When Co₄ZnSi₃ [R3] is calculated with DFT (r2SCAN), the mean formation energy of a set of vacancies is 1.46 eV. We ran DFT (r2SCAN) on the (011̄2) Zr₈O₂N₃ surface [R3̄m] and found that its surface energy γ is 1.50 J m-2. When YTi₇Si₈O₂₈ [P1] is calculated with r2SCAN+U, the rigidity modulus is 68 GPa and the tensile modulus is 180 GPa. When ZrTi₇N₈ [Fm3̄m] is calculated with DFT-PBEsol, the rigidity modulus is 189 GPa and the tensile modulus is 468 GPa.